{"formula": "trigonal MgCl₂(0001)/tetragonal Si₃Ge(112) [diamond structure (110)] interface", "xc": "r²SCAN+rVV10", "work of separation per unit area [J m⁻²]": 0.166, "minimum distance across the interface d_min [angstrom]": 3.51, "interface dipole barrier [eV]": -0.157}